Task: estimate the DFT-PBE result for Nb2Ni3Si (P63/mmc).
Answer: energy of formation -0.46 eV per atom